PBEsol run on MgY₂HfO₆ (space group R3̄, rhombohedral), cell parameters taken from MgLa₂HfO₆ finished: minimum optical phonon frequency ω_min at the Γ point (imaginary modes negative) = 123.5 1/cm
MACE-MPA-0 (machine-learned potential) run on KIrSe₂ (space group P3̄m1, trigonal) finished: minimum optical phonon frequency ω_min at the Γ point (imaginary modes negative) = 78.34 1/cm
HSE06 run on VW (space group Fd3̄m, cubic), +1.5% biaxial strain in (111), no Poisson relaxation (remark: without LO-TO splitting) finished: ω_max(Γ) = 288 1/cm
PET-OMAD-S (machine-learned potential) run on Ta₅W (space group Cmmm, orthorhombic) finished: formation enthalpy = -0.02 eV atom⁻¹